Sn4Ni2Co (C2/m), (001) facet, t_film = 10.0 Å by GAM (remark: doubtful: it includes the strain energy of another functional's geometry) → E_surf 0.87 J/m^2
AlSiO3 (P-31m), (10-10) facet, t_film = 16.4 Å by vdW-DF3-opt2 (remark: doubtful: it includes the strain energy of another functional's geometry) → E_surf 1.58 J/m^2
GaIn4P4Sb (Imm2), (010) facet, t_film = 8.4 Å by TM (remark: doubtful: it includes the strain energy of another functional's geometry) → E_surf 0.60 J/m^2
Al3Ga8 (C2/m), (100) facet, t_film = 12.8 Å by r2SCAN+SOC (remark: doubtful: it includes the strain energy of another functional's geometry) → E_surf 0.58 J/m^2
ZnFe5 (Cmmm), (010) facet, t_film = 5.9 Å by MACE-MPA-0 (machine-learned potential) → E_surf 2.51 J/m^2
CoRu4Ta2Ti3 (P4mm), (110) facet, t_film = 4.3 Å by hybrid DFT (HSE06) (remark: doubtful: it includes the strain energy of another functional's geometry) → E_surf 2.37 J/m^2
AlGa5Mn6 (Cmmm), (010) facet, t_film = 17.1 Å by hybrid DFT (HSE06) (remark: doubtful: it includes the strain energy of another functional's geometry) → E_surf 0.69 J/m^2
body-centered cubic elemental tantalum, (001) facet, t_film = 14.8 Å by HSEsol (remark: doubtful: it includes the strain energy of another functional's geometry) → E_surf 2.74 J/m^2 [expt.: Ta (bcc, Im-3m): mean surface energy = 2.8 J/m²]
RhWV2 (P4/mmm), (110) facet, t_film = 8.6 Å by rVV10 (remark: doubtful: it includes the strain energy of another functional's geometry) → E_surf 2.71 J/m^2
MoNb2Ge6 (C222), (001) facet, t_film = 20.1 Å by hybrid DFT (HSE06) (remark: doubtful: it includes the strain energy of another functional's geometry) → E_surf 1.81 J/m^2
MoCo2Al (P4/mmm), (110) surface, 7.6 Å film by DFT (LDA) (remark: doubtful: it includes the strain energy of another functional's geometry) → E_surf 3.13 J/m^2
Ga4InPAs4 (R3m), (11-20) facet, t_film = 8.1 Å by PET-OMat-S+D3(BJ) (machine-learned potential) → E_surf 0.74 J/m^2